{"formula": "amorphous InGaZnO4 (cooled at 3 K/ps)", "case": "O atom (bonded to 1 In, 1 Ga and 2 Zn at 1.90 to 2.25 Å), defect-free, quenched sample 2", "xc": "DFT-r2SCAN", "remark": "such values missed their lab check; a learned potential made the glass", "¹⁷O C_Q [MHz]": -2.44, "quadrupolar asymmetry parameter ηQ": 0.07}